Computed values

When monoclinic BaLaF5 in C2/c is calculated with r2SCAN-L, the change in ¹⁹F NMR shielding with volume is 1.51 ppm per % and the max. ¹⁹F chemical shielding span (σ33 − σ11) is 296 ppm.